DFT results

With r2SCAN+D3(BJ), we obtain for an arsenic-on-sulfur substitution in ZrHf2S2Se4 [Cm, #8] (site fraction 1/6) a lattice constant a of 6.456 Å, a lattice constant b of 11.19 Å, a lattice constant c of 6.063 Å, a mean distance from the doped site to its 3 nearest neighbours of 2.654 Å and a change in volume per atom of -1.340 %. Calculations on GaAl4InN6 [Cm, #8] with MACE-MPA-0 (machine-learned potential) yield a volume of 12 Å³/atom.